{"formula": "SnGeSeTe", "sg": "R3m", "case": "-0.5% biaxial strain in the (11-20) plane", "xc": "PBE0@PBE", "calculated lowest direct bandgap [eV]": 1.042}